Simulation summary

[SCAN] PdSi3P4 (I-42m), Ga substituting for Si (site 1 of 2), 1 in 12: substitutional energy = -0.10 eV
[hybrid DFT (HSE06)] (100)-oriented YCuOSe surface (P4/nmm), 7.7 Å slab: γ_surf = 0.88 J/m²
[MS-PBEl] Zr2Fe2In (P4/mbm), Na on the Zr site, 1 of 12 replaced: electronic DOS in a window of about ±0.4 eV centered on the Fermi energy = 0.757 states/eV per atom, spin polarization near the Fermi level = -10.40 %, total spin magnetic moment of the cell = 20.68 μ_B, largest local spin magnetic moment μ_spin = 2.343 μ_B
[DFT (PBEsol)] BaPtZnIn (R3m), Al substituting for Pt, 1 in 8: electronic DOS in a window of about ±0.4 eV centered on the Fermi energy = 0.564 states/eV per atom
[SevenNet-l3i5 (machine-learned potential)] (010)-oriented ZnBi2O4 surface (C2/m), 6.8 Å slab: γ_surf = 0.47 J/m²
[DFT (r2SCAN)] (11-20)-oriented V2ZnN surface (R-3m), 4.3 Å slab: calculated band gap = 0.00 eV
[hybrid DFT (HSE06)] Ga7P6As (Cm), Se on the P site (site 1 of 6), 1 of 12 replaced: calculated gap between the highest occupied and lowest unoccupied levels = 0.000 eV
[DFT (PBEsol)] (100)-oriented Cu2AlBSe4 surface (I-4), 8.1 Å slab (remark: doubtful: the cells may differ in a second way, such as a distortion that only some of them made, so their differences needn't come from the stated change): electron affinity χ = 4.34 eV
[SevenNet-0 (machine-learned potential)] Zr5Ni3 (P-4m2): max. Γ phonon freq. (computed cell) = 251.1 1/cm
[rVV10] KSnFBr2 (P21/m), nanosheet, 2 layers thick: conduction-band effective mass = 0.50 mₑ
[DFT (r2SCAN)] La2Ni4P3 (I-4m2), neutral P monovacancy (6-fold site), 36-atom supercell, referenced to the pure elements: ΔE_f = 3.47 eV
[DFT (PBEsol)] W3Si5C8 (Pm), Ge on the C site (site 7 of 8), 1 of 16 replaced: electronic DOS in a window of about ±0.4 eV centered on the Fermi energy = 0.358 states/eV per atom
[DFT (r2SCAN)] Lu3ScC3 (Cc): conduction-band effective mass = 0.21 mₑ
[hybrid DFT (HSE06)] (100)-oriented SrScAs surface (I4/mmm), 4.4 Å slab: WF = 2.91 eV
[DFT (r2SCAN)] Fe6PtPdNi4 (P4mm), Cu on the Ni site (site 3 of 4), Cu doping level: 25%: electronic DOS in a window of about ±0.4 eV centered on the Fermi energy = 0.633 states/eV per atom, spin polarization near the Fermi level = -55.29 %, total spin magnetic moment of the cell = 20.08 μ_B, largest local spin magnetic moment μ_spin = 3.006 μ_B
[PET-OMat-S (machine-learned potential)] Au3Cu13 (Amm2), Ga on the Au site (next to 2 Au and 10 Cu), 1 of 6 replaced: substitutional energy = -0.35 eV